crystal; case; functional; remark; mean S–Ga distance over 3 neighbors of the defect S atom in a 64-site cell with one k-point [Å]
gallium monoarsenide (GaAs); complex formed by S at the As position and Sn at the Ga position, charge 0, C3v symmetry; RPBE at r2SCAN's lattice; the structure may be metastable in r2SCAN; 2.378